(11-20) CuPt-ordered In<sub>0.5</sub>Ga<sub>0.5</sub>Sb surface, film thickness 9.1 Å by HSEsol => IP 5.0 eV
(11-20) ordered Ga<sub>0.4</sub>Al<sub>0.6</sub>As surface (Cm, #8), film thickness 8.0 Å by r2SCAN => IP 5.5 eV
(100) ScGaO<sub>3</sub> surface (C2/m, #12), film thickness 19.0 Å by PBE => IP 6.4 eV
10H-PbI<sub>2</sub> (P3m1, #156), nanosheet, N = 2 layers by HSE06@PBE => IP 6.8 eV
LiCuHf<sub>2</sub>Se<sub>5</sub> (Cmcm, #63), nanosheet, 1 ML by PBEsol => IP 4.6 eV
A-type Lu2O3 (P-3m1), (0001) surface, 17.2 Å film by HSE06@PBE (remark: doubtful: the step to a band edge, which was taken from another method's bands, may not hold here) => IP 7.9 eV
Bi<sub>2</sub>Te<sub>2</sub>Se (R-3m, #166), nanosheet, 1 ML by PBE+D3(BJ) => IP 5.4 eV
Pt4S3Se4Te (Pm), sheet, 1 layer by LDA (remark: doubtful) => IP 5.0 eV